DFT results

When triclinic K3ReO2(CN)4 [P-1, triclinic] is calculated with r2SCAN, the K phonon band center is 113 1/cm, the Re phonon band center is 151 1/cm, the C phonon band center is 709 1/cm, the O phonon band center is 414 1/cm and the N phonon band center is 501 1/cm. When orthorhombic SrGaAs [Pnma, orthorhombic] is calculated with r2SCAN+rVV10, the Sr phonon band center is 114 1/cm, the Ga phonon band center is 136 1/cm and the As phonon band center is 141 1/cm.